Simulation summary

Q: What does DFT (LDA) give for the point defect V_{Ga}^0 (site 2 of 3) in AlGa5P4Sb2 in Pmm2 (48-atom cell, from the pure elements) (remark: doubtful: it includes the strain energy of another functional's geometry)?
A: The ΔE_f is 2.7 eV.

Q: What does AM05 give for the point defect V_{Te}^0 (site 5 of 7) in Hg3Cd3MgTe7 in Cm (42-atom cell, from the pure elements) (remark: doubtful: it includes the strain energy of another functional's geometry)?
A: The ΔE_f is 2.2 eV.